Computed values

compound  symmetry  case  theory  remark  result
Ni5O8  No. 12  -  r2SCAN meta-GGA  not the ground state  average distance from O to its 3 nearest neighbors 1.881 Å
CaPb2O2Cl2  -  Sn substituting for Pb in a sheet, 1 in 10  r2SCAN meta-GGA  doubtful  electron affinity χ 2.98 eV
Ni3Pt4Ta2  No. 12  (001) slab, 7.5 Å thick layer  PET-OMat-S (machine-learned potential)  -  surface formation energy 2.19 J m⁻²
CHfSbZr  No. 164  (11-20) slab, 6.8 Å thick layer  HSE12s  doubtful: it includes the strain energy of another functional's geometry  surface formation energy 1.83 J m⁻²
titanium(III) oxide  -  (11-20)-oriented film, approximately 8 Å thick  DFT (PBEsol)  -  mean density of states in a window of roughly ±0.2 eV centred on EF 0.429 states/eV per atom
ordered Sr0.5Ca0.5S2  No. 125  -  mBEEF  -  volume per atom 23.2 Å3/atom
1T-tin diselenide  -  cobalt-for-tin substitution, 1 out of 9  HSE06 hybrid DFT  doubtful  total spin moment ms of the cell 1 μB
Al3AsInP3  No. 1  tin-for-aluminum substitution (site 2 of 3), 1 out of 12  DFT (PBEsol)  -  calculated width of the largest electronic gap close to EF 1.367 eV; calculated E_gap (HOMO-LUMO) 0.000 eV
Al2O6PbZr  No. 164  (10-10) slab, 11.9 Å thick layer  MACE-MPA-0 (machine-learned potential)  -  surface formation energy -0.53 J m⁻²
Hf2ZrNb2S10  P3m1  -  DFT-LDA  -  mean density of states in a window of roughly ±0.4 eV centred on EF 0.327 states/eV per atom
AlIn2Zr3  No. 123  neutral aluminum-on-zirconium antisite defect (next to 8 In and 4 Zr), calculated in a cell of 24 atoms  AM05  -  mean density of states in a window of roughly ±0.4 eV centred on EF 0.638 states/eV per atom
Cd4HgMgTe6  No. 8  chlorine-for-tellurium substitution (site 1 of 6), 1 out of 18  HSE06 hybrid DFT  -  calculated width of the largest electronic gap close to EF 1.252 eV; calculated E_gap (HOMO-LUMO) 0.000 eV